- hexagonal NbZrB₄ in P6/mmm: DFT (PBEsol) formation energy -0.94 eV per atom
- high-temperature tetragonal CuLa₂O₄: DFT (r2SCAN) formation energy -2.89 eV per atom
- tetragonal BiLaBa in I4/mmm: PBE+D4 formation energy -0.73 eV per atom
- rhombohedral CuNaK₃Cl₆ in R3̄m: PET-OMat-S (machine-learned potential) formation energy -1.64 eV per atom
- rhombohedral SnMg₂GeO₆ in R3: DFT-LDA (remark: doubtful: it includes the strain energy of another functional's geometry) formation energy -2.44 eV per atom
- zircon-type VLuO₄ in I4₁/amd: DFT (PBEsol) formation energy -3.15 eV per atom
- CuAu-ordered In₀.₅Ga₀.₅Sb: DFT (r2SCAN) formation energy -0.22 eV per atom
- tetragonal ZrTiPb₂O₆ in P4/mcc: DFT (PBE) (remark: doubtful: it includes the strain energy of another functional's geometry) formation energy -2.34 eV per atom
- In5P3As2 in R3m: DFT (r2SCAN) formation energy -0.37 eV per atom
- Mg5ZnSe6 in Cmmm: DFT (PBE) formation energy -1.09 eV per atom
- hexagonal ordered MoS₁.₅Se₀.₅ in P6̄m2: PBE+D3(BJ) formation energy -0.92 eV per atom
- NaCoO2 in P-3m1: DFT (PBE) formation energy -1.26 eV per atom
- tetragonal TaLaO₄ in P4̄m2: PW91 formation energy -3.01 eV per atom
- trigonal Ga₂In₂Se₃Te in P3m1: SevenNet-0+D3(BJ) (machine-learned potential) formation energy -0.45 eV per atom
- Ag2PbZrS4 in C2/m: DFT (PBEsol) formation energy -0.71 eV per atom
- hexagonal TaC in P6₃/mmc, hexagonal wurtzite as starting point: DFT-LDA formation energy -0.45 eV per atom [lab value: TaC (Fm-3m): formation enthalpy = -144.1 kJ/mol (298 K)]
- monoclinic CoMnCl₂Br₂ in C2/m: rVV10 (remark: not the ground state) formation energy -0.88 eV per atom
- orthorhombic ordered Cd₀.₇₅Zn₀.₂₅Se in Pmc2₁: DFT (PBEsol) formation energy -0.58 eV per atom
- trigonal Mg₂BaP₂ in P3̄m1: DFT (r2SCAN) formation energy -1.11 eV per atom
- monoclinic TiSiC₂ in Cm: DFT (PBE) (remark: doubtful: it includes the strain energy of another functional's geometry) formation energy -0.09 eV per atom
- monoclinic AgH₄GaO₄ in P2/m: PBE+D3 formation energy -0.99 eV per atom
- tetragonal Sn₄Ni₄Cu₅Eu in I4/mcm: PBE+U formation energy -0.15 eV per atom
- trigonal CuAgI₂ in P3m1: DFT-LDA formation energy -0.35 eV per atom
- monoclinic ordered Zr₀.₅Ti₀.₅O₂ in P2₁/m: DFT (PBE) (remark: doubtful: it includes the strain energy of another functional's geometry) formation energy -3.21 eV per atom [lab value: Zr0.5Ti0.5O2 (Pbcn): formation enthalpy = -3.4964 eV/atom (298 K)]